Computed values

Within r²SCAN, B3 Ca2 Li1 Mg2 N6 (space group Fmmm) (remark: doubtful: the cell and its end members may not have kept one structure) is found to have an excess enthalpy over a mechanical mixture of Im-3m LiCa4B3N6 and Im-3m LiMg4B3N6 of -15.78 meV per atom.